Ru3MoHf2Si3 in Amm2 by GGA-PBEsol => mean density of states in a window of roughly ±0.2 eV centred on EF 0.581 states/eV per atom